a (101) superlattice of rutile TiO2 and GeO2, 3 and 1 cation planes in turn, stress-free | LDA (remark: not checked against measurements) | E_form from 0.75 rutile-type TiO2 + 0.25 rutile-type GeO2 55.0 meV per formula unit